ωB97M-V//ωB97X-D3(BJ) gives gaseous BMe2(dmp) (name: (3-dimethylaminopropyl)dimethylborane) a carbon 2p content of the orbital vacated by vertical electron removal of 64 %, a boron 2p content of the orbital vacated by vertical electron removal of 18 %, a hydrogen 1s content of the orbital vacated by vertical electron removal of 13 % and an RMS radius of the vertically ionized orbital of 1.8 Å.

ωB97M-V//ωB97X-D3(BJ) predicts that gaseous ScEt3 (name: triethylscandium) has a carbon 2p content of the orbital vacated by vertical electron removal of 69 %, a scandium 3d content of the orbital vacated by vertical electron removal of 14 %, a hydrogen 1s content of the orbital vacated by vertical electron removal of 8 %, a carbon 2s content of the orbital vacated by vertical electron removal of 4 % and an RMS radius of the vertically ionized orbital of 2.1 Å.

ωB97M-V//ωB97X-D3(BJ) gives gaseous Cu(thd)2 (name: bis(2,2,6,6-tetramethyl-3,5-heptanedionato)copper) a carbon 2p content of the orbital vacated by vertical electron removal of 58 %, an oxygen 2p content of the orbital vacated by vertical electron removal of 37 % and an RMS radius of the vertically ionized orbital of 2.0 Å.